{"compound": "Na3Mn2ZrTe6", "space_group": "C2/m", "method": "r²SCAN+rVV10", "Mn–Te nearest-neighbor distance [Å]": 2.87, "Zr–Te nearest-neighbor distance [Å]": 2.91, "Na–Te nearest-neighbor distance [Å]": 3.16}
{"compound": "Rb3LiTl2F9", "space_group": "P-3m1", "method": "r2SCAN", "Li–F nearest-neighbor distance [Å]": 2.08, "Tl–F nearest-neighbor distance [Å]": 2.21, "Rb–F nearest-neighbor distance [Å]": 3.03}
{"compound": "Cu3Fe2Se6O18", "space_group": "P2_1/c", "method": "r²SCAN+U", "Se–O nearest-neighbor distance [Å]": 1.68, "Cu–O nearest-neighbor distance [Å]": 1.93, "Fe–O nearest-neighbor distance [Å]": 1.96}
{"compound": "Zn3IrMg2", "space_group": "R-3m", "method": "r2SCAN", "d_NN(Zn–Zn) [Å]": 2.53, "Ir–Zn nearest-neighbor distance [Å]": 2.57, "Mg–Zn nearest-neighbor distance [Å]": 2.93}
{"compound": "PtNi2F8", "space_group": "C2/m", "method": "r²SCAN+U", "Pt–F nearest-neighbor distance [Å]": 1.94, "Ni–F nearest-neighbor distance [Å]": 1.96}
{"compound": "antiperovskite AlCe3N", "method": "r2SCAN", "Ce–N nearest-neighbor distance [Å]": 2.46, "Ce–Al nearest-neighbor distance [Å]": 3.47}
{"compound": "CuRhCa2", "space_group": "P2_1/m", "method": "r2SCAN", "Rh–Cu nearest-neighbor distance [Å]": 2.45, "Ca–Cu nearest-neighbor distance [Å]": 2.94}
{"compound": "spinel Rh4FeCuS8", "space_group": "F-43m", "method": "r2SCAN", "Fe–S nearest-neighbor distance [Å]": 2.28, "Cu–S nearest-neighbor distance [Å]": 2.31, "Rh–S nearest-neighbor distance [Å]": 2.35}
{"compound": "Nb2PaKO8", "space_group": "P-3m1", "method": "r2SCAN", "Nb–O nearest-neighbor distance [Å]": 1.75, "Pa–O nearest-neighbor distance [Å]": 2.17, "K–O nearest-neighbor distance [Å]": 2.89}
{"compound": "Bi3AuPd6", "space_group": "C2/m", "method": "r2SCAN", "Pd–Au nearest-neighbor distance [Å]": 2.73, "Pd–Bi nearest-neighbor distance [Å]": 2.79}
{"compound": "C14H14ClN3O2", "space_group": "P2_1", "method": "r²SCAN+rVV10", "C–H nearest-neighbor distance [Å]": 1.08, "C–O nearest-neighbor distance [Å]": 1.22, "d_NN(N–N) [Å]": 1.29, "d_NN(C–C) [Å]": 1.34, "C–N nearest-neighbor distance [Å]": 1.36, "C–Cl nearest-neighbor distance [Å]": 1.74}
{"compound": "SrFeGe2", "space_group": "P21/m", "method": "r2SCAN", "Fe–Ge nearest-neighbor distance [Å]": 2.44, "Sr–Ge nearest-neighbor distance [Å]": 3.26}
{"compound": "PbKSbBr6", "space_group": "P-31c", "method": "r²SCAN+rVV10", "Sb–Br nearest-neighbor distance [Å]": 2.82, "Pb–Br nearest-neighbor distance [Å]": 3.02, "K–Br nearest-neighbor distance [Å]": 3.24}
{"compound": "CdBrCl", "space_group": "P3m1", "method": "r²SCAN+rVV10", "Cd–Cl nearest-neighbor distance [Å]": 2.66, "Cd–Br nearest-neighbor distance [Å]": 2.76}
{"compound": "CdS2O3·2H2O", "space_group": "P2_1/c", "method": "r²SCAN+rVV10", "H–O nearest-neighbor distance [Å]": 0.97, "S–O nearest-neighbor distance [Å]": 1.45, "d_NN(S–S) [Å]": 2.07, "Cd–O nearest-neighbor distance [Å]": 2.33}
{"compound": "FeMn7Ca6Sr2O24", "space_group": "Amm2", "method": "r²SCAN+U", "Mn–O nearest-neighbor distance [Å]": 1.86, "Fe–O nearest-neighbor distance [Å]": 1.87, "Ca–O nearest-neighbor distance [Å]": 2.62, "Sr–O nearest-neighbor distance [Å]": 2.69}